Compound; Symmetry; System; Functional; Remark; Result
gas-phase reaction MoOF3 → MoF3 + O; -; -; a collision-limit estimate on r²SCAN-D4//PBE0-D3(BJ); not checked against measurements; "upper bound on log10(k∞/s⁻¹) at 200 °C -50.6; upper bound on log10(k∞/s⁻¹) at 300 °C -38.9; upper bound on log10(k∞/s⁻¹) at 400 °C -30.6"
CaCo2Si2; I4/mmm; -; TASK; not checked against measurements; "Sharvin conductance per unit area through the (001) plane 0.537 ×10¹⁵ S/m²; Sharvin conductance per unit area through the (100) plane 0.437 ×10¹⁵ S/m²; Sharvin conductance per unit area through the (110) plane 0.430 ×10¹⁵ S/m²; Sharvin conductance per unit area through the (101) plane 0.460 ×10¹⁵ S/m²; Sharvin conductance per unit area through the (111) plane 0.438 ×10¹⁵ S/m²; orientation-averaged ballistic conductance per unit area 0.470 ×10¹⁵ S/m²"
half-monolayer (2×1) phase of O in triply coordinated sites on Mo(110); -; N atom (bonded to 2 C and Hf, and to Mo of the surface) of intact adsorbed Hf(NMe2)4, coverage 0.89 × 10¹⁴ cm⁻²; r²SCAN ΔSCF on r²SCAN+rVV10 geometries; "not checked against measurements; partly dissociated, with a bond stretched by over 18%; at best metastable, as a reacted form is lower"; "N 1s core-level shift relative to N bonded to 2 C and Hf in gas-phase Hf(NMe2)4 (adsorbate-free surface's work function added) 0.32 eV; initial-state contribution to ΔEB(N 1s), referred to the vacuum level by adding the adsorbate-free slab's work function, relative to the N site with one Hf and 2 C neighbors in Hf[N(CH3)2]4(g) 2.45 eV; final-state (screening) part of the N 1s shift (relative to N bonded to 2 C and Hf in gaseous Hf(NMe2)4, after adding the adsorbate-free surface's work function) -2.13 eV"
gas-phase dissociative ionization e⁻ + MoCl3(OEt) → MoCl3⁺ + OEt + 2 e⁻; -; -; PBE0-D3(BJ)//ωB97X-D3(BJ); "not checked against measurements; a structure keeps a stray imaginary mode"; thermodynamic energy threshold E_thr at 0 K 12.16 eV
the reaction OCHNCHO* → CHNCHO* + O* on Cu(111); -; -; optB88-vdW//rev-vdW-DF2; not checked against measurements; energy change of the surface reaction, each species adsorbed on its own 1.93 eV
Al2Pd; Fm-3m; -; optB88-vdW//rev-vdW-DF2; "not checked against measurements; counts from a falsely ferromagnetic state of an element"; "harmonic-level free energy change on formation from the elements at 200 °C -0.659 eV per atom; harmonic-level free energy change on formation from the elements at 300 °C -0.657 eV per atom; harmonic-level free energy change on formation from the elements at 400 °C -0.655 eV per atom"
aqueous [Co(S2O3)(H2O)5]; -; "octahedral, quartet, ligand bound by 1 S; ligand, in any protonation state: thiosulfate"; ωB97M-V/SMD//B3LYP-D4 with no outer waters; -; "IAO charge on Co 1.36 e; Σq_IAO over the S2O3 ligand -1.62 e; average intrinsic atomic orbital (IAO) charge per coordinated water molecule 0.05 e; charge of the most positive hydrogen atom in the intrinsic atomic orbital basis 0.432 e; electron spin population at the cobalt centre 2.77"
gas-phase ion-pair formation e⁻ + InCl(NMe2)2 → In(NMe2)2⁺ + Cl⁻ + e⁻; -; -; ωB97M-V//ωB97X-D3(BJ); "not checked against measurements; a ground state's spin is unsure"; thermodynamic energy threshold E_thr at 0 K 6.87 eV
reaction H2O* + Cl* → HCl* + OH* on the Co/Si-terminated CoSi(100) surface; -; -; harmonic transition-state theory on rev-vdW-DF2; "this method missed its lab check on barriers; only an estimate, as no saddle converged"; "log10 of the forward rate coefficient in s⁻¹ per surface site at 200 °C, for unit coverages of the reactants 7.6; log10 of the forward rate coefficient in s⁻¹ per surface site at 300 °C, for unit coverages of the reactants 8.4; log10 of the forward rate coefficient in s⁻¹ per surface site at 400 °C, for unit coverages of the reactants 8.9; base-10 logarithm of the per-site reverse rate constant in s⁻¹ at 300 °C and unit coverages 12.1"
one Pt atom on free-standing monolayer h-BN with a divacancy; -; at the transition state for passing through; r²SCAN+rVV10; -; "absolute out-of-plane displacement from the sheet mid-plane 0.50 Å; net atomic charge of Pt from Bader analysis 0.08 e; Hirshfeld moment on Pt 0.00 μ_B; M_tot 0 μ_B; d_min(Pt–N) 2.00 Å; d_min(Pt–B) 2.04 Å"
the reaction cyclo[CCCH2CH2CCH(O)CH2CH2]* + O* → cyclo[CCCH2CH2CH(O)CCHCH2]* + OH* on Ir(211); -; -; rev-vdW-DF2; not checked against measurements; energy change of the surface reaction, each species adsorbed on its own -0.31 eV
R-type H-MoTe2 homobilayer undergoing interlayer translation from AbA BcB to AbA CaC registry; -; layers pressed together at 0.5 GPa, registry given from bottom to top, anions as capital letters; optB86b-vdW; "not checked against measurements; sensitive to the choice of valence shells"; "sliding activation barrier Ea 27.08 meV per unit cell; sliding barrier per area ΔE/A 2.526 meV/Å²; maximum interfacial shear stress between the sliding layers 630 MPa"